Simulation summary

## CoZn$_2$Ga in No. 59
DFT-r2SCAN results
largest spin magnetic moment in an atom-centered sphere: 0.68 Bohr magnetons